First-principles data

[r²SCAN] YBi2O4I [P4/mmm, #123]: pressure derivative of the band gap = 105 meV/GPa, calculated V(dE_g/dV) = -6.91 eV, calculated hydrostatic deformation potential of the lowest direct gap (dE/d ln V) = -7.66 eV, hydrostatic bulk modulus = 66.0 GPa
[r²SCAN] BaMn2As2 (barium manganese arsenide) [I4/mmm, #139]: pressure derivative of the band gap = -54.6 meV/GPa, calculated V(dE_g/dV) = 2.72 eV, calculated hydrostatic deformation potential of the lowest direct gap (dE/d ln V) = 1.77 eV, d ln μ/d ln V of the magnetic moment μ = 0.32, hydrostatic bulk modulus = 49.8 GPa
[r²SCAN+U] InTiMoO6 (indium titanium molybdenum oxide) [P42nm, #102]: pressure derivative of the band gap = -2.0 meV/GPa, calculated V(dE_g/dV) = 0.45 eV, calculated hydrostatic deformation potential of the lowest direct gap (dE/d ln V) = 0.58 eV, d ln μ/d ln V of the magnetic moment μ = 0.48, hydrostatic bulk modulus = 219 GPa
[r²SCAN] Rb2In3 intermetallic [I4/mmm, #139]: pressure derivative of the band gap = 186 meV/GPa, calculated V(dE_g/dV) = -3.48 eV, calculated hydrostatic deformation potential of the lowest direct gap (dE/d ln V) = -3.48 eV, hydrostatic bulk modulus = 18.7 GPa